Calculated properties

t-selenium, substitutional I, site fraction 1/27 by PET-OMat-S (machine-learned potential) (remark: doubtful: it includes the strain energy of another functional's geometry) -> energy of substitution 0.47 eV
Na2CdPb [F-43m], Bi substituting for Cd, 1 in 8 by LDA (remark: doubtful: it includes the strain energy of another functional's geometry) -> energy of substitution 0.30 eV
Zr5HfCN5 [P3m1], O substituting for N (site 1 of 5), 1 in 15 by MACE-MPA-0 (machine-learned potential) -> energy of substitution -1.62 eV
Pb2Bi2Te5 (lead bismuth telluride) [P-3m1], substitutional In on the Pb site, site fraction 1/8 by PBE (remark: doubtful: it includes the strain energy of another functional's geometry) -> energy of substitution 0.25 eV
La2NP [R-3m], Ca substituting for La, 1 in 14 by PBE -> energy of substitution 1.32 eV
silicon-I, substitutional P, site fraction 1/54 by PBE -> energy of substitution 0.24 eV
cuprostibite (dicopper antimonide), substitutional Ge on the Sb site, site fraction 1/8 by r2SCAN -> energy of substitution 0.30 eV
Al2PAs [R3m], substitutional Bi on the As site, site fraction 1/13 by PBEsol -> energy of substitution 1.60 eV
Ta2W2Mo [R3m], Ag substituting for Mo, 1 in 7 by PBEsol -> energy of substitution 2.52 eV
1T-hafnium disulfide, substitutional Br on the S site, -3% (0001) epitaxial strain, dopant fraction 1/18 by LDA (remark: doubtful: it includes the strain energy of another functional's geometry) -> energy of substitution -0.08 eV
TiV3O8 (titanium vanadium oxide) [Cmmm], substitutional P on the O site (site 3 of 3), site fraction 1/16 by PBEsol -> energy of substitution 5.66 eV
A15 Nb3Ga [Pm-3n], substitutional Pb on the Ga site, site fraction 1/8 by PBEsol -> energy of substitution 1.11 eV
NiCoSi4 (nickel cobalt silicide) [R-3m], substitutional Au on the Ni site, site fraction 1/4 by LDA (remark: doubtful: it includes the strain energy of another functional's geometry) -> energy of substitution 2.43 eV
Th-Ni compound ThNi [Pnma], substitutional Mn on the Ni site (site 2 of 2), site fraction 1/16 by r2SCAN+rVV10 (remark: doubtful: it includes the strain energy of another functional's geometry) -> energy of substitution 1.49 eV
ZrSnS2Se2 [P3m1], substitutional Br on the S site (next to 3 Sn), site fraction 1/8 by PET-OMat-S+D3(BJ) (machine-learned potential) -> energy of substitution -0.28 eV
Cu2SeBr [R3m], substitutional Cl on the Br site, site fraction 1/7 by PBE+D3(BJ) (remark: doubtful: it includes the strain energy of another functional's geometry) -> energy of substitution -0.11 eV
BaIr2P2 [I4/mmm], Rb substituting for Ba, 1 in 5 by PBEsol -> energy of substitution 1.42 eV
TiPtSe4 (titanium platinum selenide) [P-3m1], substitutional Sc on the Ti site, site fraction 1/4 by PET-MAD-S 1.6 (machine-learned potential) (remark: doubtful: it includes the strain energy of another functional's geometry) -> energy of substitution -1.02 eV
spinel cadmium aluminate, substitutional Zn on the Cd site, site fraction 1/8 by LDA (remark: doubtful: it includes the strain energy of another functional's geometry) -> energy of substitution -1.33 eV
tantalum ditelluride [P6_3/mmc], substitutional Se on the Te site, site fraction 1/16 by LDA (remark: doubtful: it includes the strain energy of another functional's geometry) -> energy of substitution -0.81 eV
In3AlN4 (indium aluminum nitride) [Cm], substitutional O on the N site (site 3 of 4), site fraction 1/16 by PBEsol -> energy of substitution -2.21 eV
NaLiAl2O4 (sodium lithium aluminum oxide) [Pc], substitutional Mg on the Li site, site fraction 1/4 by PBE -> energy of substitution 1.65 eV
BaCuZnAs2 (barium copper zinc arsenide) [I-4m2], substitutional Hf on the Ba site, site fraction 1/5 by r2SCAN (remark: doubtful: it includes the strain energy of another functional's geometry) -> energy of substitution 1.62 eV
AlIn2GaO6 (aluminum indium gallium oxide) [P-6m2], substitutional Sn on the In site, site fraction 1/6 by PBE -> energy of substitution 0.96 eV
NbWCN [Pmm2], substitutional Hf on the W site, at a (010) biaxial strain of -4.5% (ordered structure's axes), site fraction 1/8 by PBEsol (remark: doubtful) -> energy of substitution -0.63 eV
rocksalt sodium fluoride [Fm-3m], substitutional Hg on the Na site, site fraction 1/16 by PBE -> energy of substitution 4.49 eV
CuS2 [Pa-3], Ni substituting for Cu, 1 in 8 by PBE -> energy of substitution -0.59 eV
SnGe3 (tin germanide) [Pmn2_1], substitutional As on the Sn site (site 1 of 2), site fraction 1/8 by r2SCAN+D3(BJ) -> energy of substitution 0.32 eV
matlockite-type lanthanum oxychloride, substitutional S on the Cl site, site fraction 1/8 by SevenNet-0+D3(BJ) (machine-learned potential) -> energy of substitution 2.74 eV
SnSi7 (tin silicide) [P-43m], substitutional B on the Si site (next to 4 Si), site fraction 1/28 by PBE (remark: doubtful) -> energy of substitution 0.76 eV
Ti4GaAl3 [Pmmm], Zr substituting for Ti, 1 in 16 by MACE-MPA-0 (machine-learned potential) -> energy of substitution 0.09 eV
Tl3Al3Se5Te [Cm], substitutional Ti on the Al site (site 3 of 3), site fraction 1/9 by LDA (remark: doubtful: it includes the strain energy of another functional's geometry) -> energy of substitution 0.93 eV